a-InGaZnO₄ (cooling rate 270 K/ps), O atom (bonded to 1 In, 2 Ga and 1 Zn; 2.79 Å from the defect) at interstitial H (charge -1; as a hydroxyl; nearest metals Ga at 2.4 Å, In at 2.5 Å, Zn at 2.6 Å, In at 2.7 Å and Zn at 2.7 Å) by r2SCAN (remark: such values missed their lab check; a learned potential made the glass; it may ionize in a larger cell; metals trap two of the electrons, and in HSE06 such forms are almost never as stable as charge +1; includes a lasting rearrangement of the glass) -> oxygen-17 quadrupolar coupling C_Q 2.49 MHz, EFG asymmetry parameter η 0.69